{"formula": "a-InGaZnO4 model prepared by cooling at 270 K/ps", "case": "In atom (neighbours O at 2.06, 2.06 and 2.11 Å; H at 2.32 Å; nearest metal Ga at 2.72 Å; 2.11 Å from the defect) with the most spin in its sphere at an O vacancy holding one H (charge 0; as H on metal; the missing O was bonded to 2 In and 1 Ga; nearest metals In at 2.0 Å, In at 2.1 Å, Ga at 2.2 Å, Ga at 3.4 Å and In at 3.5 Å)", "xc": "LAK on r2SCAN geometries", "remark": "not checked against measurements; a learned potential made the glass; the structure isn't a minimum in HSE06; the isotropic part lacks core polarization; this form is never the stable one in HSE06", "¹¹⁵In Fermi contact hyperfine coupling [MHz]": 3001, "principal value of A(¹¹⁵In) with the smallest magnitude [MHz]": 2905, "principal ¹¹⁵In hyperfine coupling constant of intermediate magnitude [MHz]": 2912, "largest-magnitude principal value of the ¹¹⁵In hyperfine tensor [MHz]": 3187}